Computed values

| compound | case | method | remark | segregation energy from a substitutional site in bulk Mo (negative if bound) (most stable site) [eV] |
|---|---|---|---|---|
| calcium at the [1-10] tilt Σ3 (112) symmetric coincidence-site-lattice grain boundary in BCC Mo | solute concentration at the boundary of 1 atom/0.73 nm² | RPBE | the same calculation in r2SCAN missed its lab check | -0.16 |